{"formula": "pristine monoclinic HfO2(001)", "case": "surface Hf atom (bonded to 6 O; 0.8 Å below the adsorbate-free surface's top heavy atom) beside intact adsorbed B2H6, coverage = 0.95/nm2", "xc": "r2SCAN+rVV10", "remark": "the surface is metastable, as it has a lower form; at best metastable, as a reacted form is lower; a bond of the surface opens", "distance from Hf to its nearest bonded O neighbour [Å]": 2.04, "largest bonded Hf–O distance [Å]": 2.25}